Simulation summary

methylated amorphous SiO2 with 2.8 Si-CH3/nm² and 1.4 OH/nm² (model of SiOCH), inhibitor layer of tris(dimethylamino)(methyl)silane (bound by SiMe(NMe2)3 + H* → SiC5H15N2* + C2H7N), A = 1.45 nm² per cell
functional: optB88-vdW//r2SCAN+rVV10
remark: r2SCAN+rVV10 missed its lab check on layers' densities and losses; another form might fill its gaps; one patch of a glass that a learned potential made; the slab may have a lower form
stepwise reaction energy per added molecule for a coverage increase from 0 to 0.7 molecules/nm²: -1.34 eV
stepwise reaction energy per added molecule for a coverage increase from 0.7 to 1.4 molecules/nm²: 0.09 eV

pristine W(110), inhibitor layer of (dimethylamino)trimethylsilane (bound by SiMe3(NMe2) → SiC5H14N* + ½ H2), A = 1.48 nm² per cell
functional: optB88-vdW//r2SCAN+rVV10
remark: r2SCAN+rVV10 missed its lab check on layers' densities and losses; its electronic state is in doubt
stepwise reaction energy per added molecule for a coverage increase from 2 to 2.7 molecules/nm²: -0.10 eV

a-HfO2 with an OH site density of 6.7 sites/nm², inhibitor layer of HCOOH (bound by HCOOH + OH* → CHO2* + H2O), A = 1.19 nm² per cell
functional: optB88-vdW//r2SCAN+rVV10
remark: r2SCAN+rVV10 missed its lab check on layers' densities and losses; one patch of a glass that a learned potential made
stepwise reaction energy per added molecule for a coverage increase from 0 to 0.8 molecules/nm²: -0.54 eV
stepwise reaction energy per added molecule for a coverage increase from 0.8 to 1.7 molecules/nm²: -0.47 eV
stepwise reaction energy per added molecule for a coverage increase from 1.7 to 2.5 molecules/nm²: -0.63 eV
stepwise reaction energy per added molecule for a coverage increase from 2.5 to 3.3 molecules/nm²: -0.29 eV
stepwise reaction energy per added molecule for a coverage increase from 3.3 to 4.2 molecules/nm²: -0.72 eV
stepwise reaction energy per added molecule for a coverage increase from 4.2 to 5 molecules/nm²: -0.19 eV

bare TiN(100), ordered monolayer of the thiol C11H24OS (R-SH → RS* + ½ H2, R = 11-hydroxyundecyl)
functional: rev-vdW-DF2
remark: not checked against measurements; a small difference, which magnifies errors
reaction energy ΔE_r per molecule inserted into the monolayer (from 3.20 to 3.74 molecules/nm², negative if downhill): -1.9 eV
reaction energy ΔE_r per molecule inserted into the monolayer (from 3.74 to 4.48 molecules/nm², negative if downhill): -2.5 eV

bare Mo(110), inhibitor layer of butylphosphonic acid (bound by BuPO3H2 → PC4H10O3* + ½ H2), 1.54 nm² cell
functional: rev-vdW-DF2//r2SCAN+rVV10
remark: r2SCAN+rVV10 missed its lab check on layers' densities and losses
stepwise reaction energy per added molecule for a coverage increase from 0 to 0.7 molecules/nm²: -2.81 eV
stepwise reaction energy per added molecule for a coverage increase from 0.7 to 1.3 molecules/nm²: -2.77 eV
stepwise reaction energy per added molecule for a coverage increase from 1.3 to 2 molecules/nm²: -2.79 eV
stepwise reaction energy per added molecule for a coverage increase from 2 to 2.6 molecules/nm²: -2.83 eV
stepwise reaction energy per added molecule for a coverage increase from 2.6 to 3.3 molecules/nm²: -2.85 eV
stepwise reaction energy per added molecule for a coverage increase from 3.3 to 3.9 molecules/nm²: -3.17 eV

bare Cu(111), ordered monolayer of the thiol C4H10S (R-SH → RS* + ½ H2, R = butyl)
functional: BEEF-vdW on rev-vdW-DF2 geometries
remark: not checked against measurements; without the metal adatoms that real thiolates bind; a small difference, which magnifies errors
reaction energy ΔE_r per molecule inserted into the monolayer (from 3.64 to 4.55 molecules/nm², negative if downhill): -1.0 eV
reaction energy ΔE_r per molecule inserted into the monolayer (from 4.55 to 5.21 molecules/nm², negative if downhill): -0.4 eV

hydroxylated α-Al2O3(0001), with 15.3 bridging OH per nm², ordered monolayer of the aminosilane C16H21NSi (O-H* + R-SiMe2(NMe2) → O-SiMe2R* + HNMe2, R = biphenyl-4-yl)
functional: r2SCAN+rVV10 on rev-vdW-DF2 geometries
remark: not checked against measurements; a small difference, which magnifies errors; at one density or more, includes a rearrangement of the surface
reaction energy ΔE_r per molecule inserted into the monolayer (from 2.56 to 3.41 molecules/nm², negative if downhill): 3.6 eV

pristine (111) face of Cu2O, ordered monolayer of the sulfonic acid C18H38O3S (R-SO3H → RSO3* + H*, R = octadecyl, H* on a surface anion)
functional: rev-vdW-DF2
remark: not checked against measurements; a non-stoichiometric surface may be more stable; a small difference, which magnifies errors; at one density or more, not every molecule is bonded to the surface; at one density or more, protons moved, so the layer isn't quite the equation's product; at one density or more, includes a rearrangement of the surface
reaction energy ΔE_r per molecule inserted into the monolayer (from 3.23 to 4.84 molecules/nm², negative if downhill): -2.1 eV

clean ruthenium (0001) surface, ordered monolayer of the phosphonic acid C6H7O3P (R-PO(OH)2 → RPO3H* + ½ H2, R = phenyl)
functional: rev-vdW-DF2
remark: not checked against measurements; a small difference, which magnifies errors
reaction energy ΔE_r per molecule inserted into the monolayer (from 3.17 to 3.97 molecules/nm², negative if downhill): -3.0 eV
reaction energy ΔE_r per molecule inserted into the monolayer (from 3.97 to 4.54 molecules/nm², negative if downhill): -2.3 eV

bare anatase TiO2(101), ordered monolayer of the alcohol C18H38O (R-OH → RO* + H*, R = octadecyl, H* on a surface anion)
functional: optB88-vdW on rev-vdW-DF2 geometries
remark: not checked against measurements; a small difference, which magnifies errors; at one density or more, protons moved, so the layer isn't quite the equation's product
reaction energy ΔE_r per molecule inserted into the monolayer (from 2.58 to 3.45 molecules/nm², negative if downhill): -3.1 eV
reaction energy ΔE_r per molecule inserted into the monolayer (from 3.45 to 5.17 molecules/nm², negative if downhill): -3.2 eV

bare (010) surface plane of NiSi (Pnma indexing, shortest cell edge along b), inhibitor layer of butanethiol (bound by BuSH → C4H9S* + H*), A = 1.13 nm² per cell
functional: r2SCAN+rVV10
remark: this method missed its lab check on layers' densities and losses; the slab has a lower form
stepwise reaction energy per added molecule for a coverage increase from 0 to 0.9 molecules/nm²: -2.58 eV
stepwise reaction energy per added molecule for a coverage increase from 0.9 to 1.8 molecules/nm²: -2.35 eV
stepwise reaction energy per added molecule for a coverage increase from 1.8 to 2.7 molecules/nm²: -1.82 eV
stepwise reaction energy per added molecule for a coverage increase from 2.7 to 3.5 molecules/nm²: -1.86 eV
stepwise reaction energy per added molecule for a coverage increase from 3.5 to 4.4 molecules/nm²: -1.26 eV
stepwise reaction energy per added molecule for a coverage increase from 4.4 to 5.3 molecules/nm²: -0.33 eV

clean monoclinic WO3(001), ordered monolayer of the thiol C6H6S (R-SH → RS* + H*, R = phenyl, H* on a surface anion)
functional: rev-vdW-DF2
remark: not checked against measurements; a small difference, which magnifies errors; at one density or more, protons moved, so the layer isn't quite the equation's product
reaction energy ΔE_r per molecule inserted into the monolayer (from 1.84 to 3.69 molecules/nm², negative if downhill): -1.2 eV